amorphous In-Zn oxide (In:Zn = 1:2), In atom (bonded to 5 O; 3.61 Å from the defect) at an O vacancy holding two H (charge 0; as two H on metals; the missing O was bonded to 2 In and 2 Zn; nearest metals Zn at 1.9 Å, In at 2.1 Å, In at 2.2 Å, Zn at 3.0 Å and Zn at 3.3 Å)
functional: r2SCAN meta-GGA
remark: not checked against measurements; a learned potential made the glass; with the core hole its sign may differ
initial-state chemical shift of the In 1s binding energy from its mean in the defect-free film: -0.05 eV
In 1s binding energy shift in the initial-state approximation, relative to the same atom without the defect: -0.20 eV

amorphous InGaZnO4 of low density (4.75 g/cm³), In atom (neighbours O at 2.07, 2.10, 2.13, 2.15 and 2.17 Å; nearest metal Ga at 3.02 Å; 2.26 Å from the defect) at an O vacancy (charge +2; the missing O was bonded to 1 In, 1 Ga and 1 Zn; nearest metals Zn at 2.0 Å, In at 2.3 Å, Ga at 2.9 Å, Zn at 3.2 Å and Ga at 3.3 Å)
functional: r2SCAN meta-GGA
remark: not checked against measurements; a learned potential made the glass; without the cell's charged background, about 0.2 eV higher per unit of positive charge; with the core hole its sign may differ
initial-state chemical shift of the In 1s binding energy from its mean in the defect-free film: 0.49 eV
In 1s binding energy shift in the initial-state approximation, relative to the same atom without the defect: 0.54 eV

amorphous In-Ga-Zn oxide (In:Ga:Zn = 3:2:1), In atom (bonded to 6 O; 3.49 Å from the defect) at interstitial H (charge -1; as H on metal; nearest metals In at 1.9 Å, In at 2.0 Å, Ga at 2.8 Å, Ga at 3.0 Å and In at 3.5 Å)
functional: r2SCAN meta-GGA
remark: not checked against measurements; a learned potential made the glass; the structure isn't a minimum in HSE06; usually not the lowest form at this charge; without the cell's charged background, about 0.2 eV higher per unit of positive charge; with the core hole its sign may differ
initial-state chemical shift of the In 1s binding energy from its mean in the defect-free film: -0.07 eV
In 1s binding energy shift in the initial-state approximation, relative to the same atom without the defect: 0.02 eV

amorphous In-Ga oxide (In:Ga = 3:1), In atom (neighbours O at 2.00, 2.01, 2.13, 2.14 and 2.55 Å; nearest metal Ga at 3.24 Å; 3.0 Å from the defect) at an O vacancy (charge +2; the missing O was bonded to 4 In; nearest metals In at 2.3 Å, In at 2.3 Å, In at 2.5 Å, In at 3.0 Å and In at 3.2 Å)
functional: r2SCAN meta-GGA
remark: not checked against measurements; a learned potential made the glass; includes a lasting rearrangement of the glass; without the cell's charged background, about 0.2 eV higher per unit of positive charge; with the core hole its sign may differ
initial-state chemical shift of the In 1s binding energy from its mean in the defect-free film: 0.38 eV
In 1s binding energy shift in the initial-state approximation, relative to the same atom without the defect: 0.64 eV

amorphous 3:1:2 indium-gallium-zinc oxide, In atom (bonded to 6 O; 3.87 Å from the defect) at interstitial H (charge -1; as a hydroxyl; nearest metals Ga at 2.4 Å, In at 2.6 Å, Zn at 2.7 Å, In at 2.7 Å and In at 2.9 Å)
functional: r2SCAN meta-GGA
remark: not checked against measurements; a learned potential made the glass; metals trap two of the electrons, and in HSE06 such forms are almost never as stable as charge +1; includes a lasting rearrangement of the glass; without the cell's charged background, about 0.2 eV higher per unit of positive charge; with the core hole its sign may differ
initial-state chemical shift of the In 1s binding energy from its mean in the defect-free film: -0.27 eV
In 1s binding energy shift in the initial-state approximation, relative to the same atom without the defect: 0.15 eV

amorphous 4:1:1 indium-gallium-zinc oxide, In atom (bonded to 6 O; 3.93 Å from the defect) at interstitial H (charge +1; as a hydroxyl; nearest metals Ga at 2.4 Å, In at 2.7 Å, In at 2.7 Å, Ga at 2.9 Å and Ga at 3.1 Å)
functional: r2SCAN meta-GGA
remark: not checked against measurements; a learned potential made the glass; without the cell's charged background, about 0.2 eV higher per unit of positive charge; with the core hole its sign may differ
initial-state chemical shift of the In 1s binding energy from its mean in the defect-free film: -0.14 eV
In 1s binding energy shift in the initial-state approximation, relative to the same atom without the defect: 0.05 eV

amorphous In2O3, In atom (bonded to 6 O; 3.89 Å from the defect) at interstitial H (charge -1; as a hydroxyl; nearest metals In at 2.9 Å, In at 2.9 Å, In at 2.9 Å, In at 3.0 Å and In at 3.0 Å)
functional: r2SCAN meta-GGA
remark: not checked against measurements; a learned potential made the glass; it may ionize in a larger cell; metals trap two of the electrons, and in HSE06 such forms are almost never as stable as charge +1; includes a lasting rearrangement of the glass; without the cell's charged background, about 0.2 eV higher per unit of positive charge; with the core hole its sign may differ
initial-state chemical shift of the In 1s binding energy from its mean in the defect-free film: -0.17 eV
In 1s binding energy shift in the initial-state approximation, relative to the same atom without the defect: -0.27 eV

amorphous 2:1:1 indium-gallium-zinc oxide, In atom (bonded to 5 O; 3.21 Å from the defect) at interstitial H (charge -1; as H on metal; nearest metals Zn at 1.5 Å, Ga at 2.1 Å, In at 2.6 Å, In at 3.2 Å and Ga at 3.5 Å)
functional: r2SCAN meta-GGA
remark: not checked against measurements; a learned potential made the glass; usually not the lowest form at this charge; without the cell's charged background, about 0.2 eV higher per unit of positive charge; with the core hole its sign may differ
initial-state chemical shift of the In 1s binding energy from its mean in the defect-free film: 0.02 eV
In 1s binding energy shift in the initial-state approximation, relative to the same atom without the defect: -0.12 eV

amorphous In-Ga-Zn oxide (In:Ga:Zn = 4:2:3), In atom (bonded to 5 O; 3.75 Å from the defect) at an O vacancy (charge 0; the missing O was bonded to 1 In, 1 Ga and 2 Zn; nearest metals Ga at 1.7 Å, Zn at 1.9 Å, Zn at 2.0 Å, In at 2.9 Å and Ga at 3.2 Å)
functional: r2SCAN meta-GGA
remark: not checked against measurements; a learned potential made the glass; with the core hole its sign may differ
initial-state chemical shift of the In 1s binding energy from its mean in the defect-free film: 0.09 eV
In 1s binding energy shift in the initial-state approximation, relative to the same atom without the defect: -0.03 eV

amorphous In-Ga oxide (In:Ga = 2:1), In atom (bonded to 5 O; 3.39 Å from the defect) at an O vacancy (charge 0; the missing O was bonded to 2 In and 1 Ga; nearest metals In at 1.7 Å, In at 1.7 Å, Ga at 2.6 Å, Ga at 3.1 Å and Ga at 3.3 Å)
functional: r2SCAN meta-GGA
remark: not checked against measurements; a learned potential made the glass; it may ionize in a larger cell; with the core hole its sign may differ
initial-state chemical shift of the In 1s binding energy from its mean in the defect-free film: -0.41 eV
In 1s binding energy shift in the initial-state approximation, relative to the same atom without the defect: -0.14 eV

amorphous In-Zn oxide (In:Zn = 1:1), In atom (with a share of the trapped electrons; neighbours O at 2.04, 2.15, 2.29 and 2.29 Å; nearest metal Zn at 2.96 Å; 1.92 Å from the defect) at an O vacancy (charge 0; the missing O was bonded to 4 In; nearest metals In at 1.9 Å, In at 2.1 Å, In at 2.2 Å, In at 2.4 Å and Zn at 3.5 Å)
functional: r2SCAN meta-GGA
remark: not checked against measurements; a learned potential made the glass; it may ionize in a larger cell; with the core hole its sign may differ
initial-state chemical shift of the In 1s binding energy from its mean in the defect-free film: 0.26 eV
In 1s binding energy shift in the initial-state approximation, relative to the same atom without the defect: 0.20 eV

a-InZnO (In:Zn = 5:1), In atom (bonded to 5 O; 3.77 Å from the defect) at an O vacancy (charge +2; the missing O was bonded to 4 In and 1 Zn; nearest metals Zn at 2.2 Å, In at 2.5 Å, In at 2.6 Å, In at 2.7 Å and In at 2.8 Å)
functional: r2SCAN meta-GGA
remark: not checked against measurements; a learned potential made the glass; without the cell's charged background, about 0.2 eV higher per unit of positive charge; with the core hole its sign may differ
initial-state chemical shift of the In 1s binding energy from its mean in the defect-free film: 0.06 eV
In 1s binding energy shift in the initial-state approximation, relative to the same atom without the defect: 0.27 eV